DFT results

Task: estimate the RPBE on rescaled r2SCAN geometries result for N bound to a monovacancy in Al (No. 225) (equilibrium vacancies, 1 bar N2, compound formation excluded) (remark: not checked against measurements; a site further from the vacancy may bind it more).
Answer: log₁₀ c_eq (dissolved N atoms per host atom, T = 100 °C) -6.9, log₁₀ c_eq (dissolved N atoms per host atom, T = 400 °C) -5.2 and log₁₀ c_eq (dissolved N atoms per host atom, T = 800 °C) -4.4

Task: estimate the PBEsol on rescaled RPBE geometries result for an interstitial N atom (N_i) in Co (No. 194) (ferromagnetic phase, N2 pressure of 1 bar, in the absence of compound formation) (remark: the same calculation in RPBE missed its lab check on heats of solution).
Answer: log₁₀ c_eq (dissolved N atoms per host atom, T = 100 °C) -6.0, log₁₀ c_eq (dissolved N atoms per host atom, T = 400 °C) -5.4 and log₁₀ c_eq (dissolved N atoms per host atom, T = 800 °C) -5.0

Q: What does PBEsol on rescaled r2SCAN geometries give for N trapped at a vacancy in Rh (Fm-3m) (vacancies in equilibrium, under 1 bar of N2, if no compound forms) (remark: not checked against measurements)?
A: The log₁₀ c_eq (dissolved N atoms per host atom, T = 100 °C) is -40.3, the log₁₀ c_eq (dissolved N atoms per host atom, T = 400 °C) is -24.0 and the log₁₀ c_eq (dissolved N atoms per host atom, T = 800 °C) is -16.3.

Task: estimate the PBEsol on rescaled r2SCAN geometries result for an interstitial N atom (N_i) in Al2Cu (No. 140) (p(N2) = 1 bar, compound formation neglected) (remark: not checked against measurements; beyond the dilute limit, so only a formal value).
Answer: log₁₀ c_eq (dissolved N atoms per host atom, T = 100 °C) 12.2, log₁₀ c_eq (dissolved N atoms per host atom, T = 400 °C) 4.5 and log₁₀ c_eq (dissolved N atoms per host atom, T = 800 °C) 1.0